Calculated properties

MgIr2In (space group P4/mmm, tetragonal) | TPSS | density of states N(E) averaged over approximately EF ± 0.2 eV: 0.295 states/eV per atom | average Fermi velocity: 8.328 10⁵ m/s